At the r2SCAN+U level, the (013) facet of orthorhombic MgNiMnF6 [Pna2_1] shows a specific surface energy of 0.71 J/m^2.

According to r2SCAN+rVV10, the (10-10) facet of rhombohedral (Se6)(Te3Se3) [R3] has a specific surface energy of 0.30 J/m^2.